## hexagonal TaB$_{2}$(0001)/4H SiC(0001)A stack
r2SCAN+rVV10 results
remark: this method failed a lab check: work of separation
work per unit area to separate the interface into two free surfaces: 5.48 J/m2

## hexagonal C(0001)/hexagonal GaN(10$\bar{1}$0) stack, coincidence cell 3
r2SCAN+rVV10 results
remark: this method failed a lab check: work of separation
work per unit area to separate the interface into two free surfaces: 0.418 J/m2

## trigonal La$_{2}$O$_{3}$(0001)/tetragonal SnF$_{4}$(001) stack
r2SCAN+rVV10 results
work per unit area to separate the interface into two free surfaces: 0.299 J/m2
d$_{min}$ (film–substrate): 2.66 angstrom
interfacial dipole energy: -1.63 eV

## rhombohedral NaInSe$_{2}$(11$\bar{2}$0)/rhombohedral RbTmS$_{2}$(10$\bar{1}$4) stack, coincidence cell 2
r2SCAN+rVV10 results
work per unit area to separate the interface into two free surfaces: 0.495 J/m2
d$_{min}$ (film–substrate): 2.67 angstrom
interfacial dipole energy: 0.562 eV

## hexagonal BeO(10$\bar{1}$0)/antifluorite Mg$_{2}$Si(111) stack
r2SCAN+rVV10 results
work per unit area to separate the interface into two free surfaces: 0.675 J/m2
d$_{min}$ (film–substrate): 2.17 angstrom
interfacial dipole energy: -0.318 eV

## I-42d CuInTe2(110) on F-43m ZnTe(110)
r2SCAN+rVV10 results
work per unit area to separate the interface into two free surfaces: 0.890 J/m2
d$_{min}$ (film–substrate): 2.55 angstrom
interfacial dipole energy: 0.00260 eV

## tetragonal Zr$_{2}$Si(101)/hexagonal GaN(10$\bar{1}$0) stack
r2SCAN+rVV10 results
remark: this method failed a lab check: work of separation
work per unit area to separate the interface into two free surfaces: 2.68 J/m2

## rhombohedral Al$_{2}$O$_{3}$(11$\bar{2}$3)/orthorhombic Ge$_{2}$ON$_{2}$(110) stack, coincidence cell 2
r2SCAN+rVV10 results
work per unit area to separate the interface into two free surfaces: 1.73 J/m2
d$_{min}$ (film–substrate): 1.79 angstrom
interfacial dipole energy: -0.522 eV